Calculated properties

| Crystal | Method | Remark | log₁₀(compensating charge density/cm⁻³) |
|---|---|---|---|
| sodium-doped SnSe (10^18.63 cm⁻³) codoped with germanium (10^19.4 cm⁻³) and grown at T = 300 °C with anion share 1 | VASP (PBEsol with hybrid band edges) | an upper limit | 12 |
| WS$_2$ grown at 900 °C (anion share 0) with Nb at a doping level of 10^19 cm⁻³ | VASP (PBEsol) | an upper limit | 12 |
| WSe$_2$ grown at 1100 °C (anion share 0.8) with Nb at a doping level of 10^20.6 cm⁻³ | Our DFT code (r²SCAN) | an upper limit | 12 |
| SnO grown at 400 °C (anion share 1) with K at a doping level of 10^17 cm⁻³ | Our DFT code (r²SCAN) | an upper limit | 12 |